Computed values

ordered ScSb0.5P0.5 (space group P4/mmm) / LAK (remark: doubtful: it includes the strain energy of another functional's geometry) / enthalpy of mixing ΔH_mix from the Fm-3m end members ScSb and ScP: 148.1 meV/atom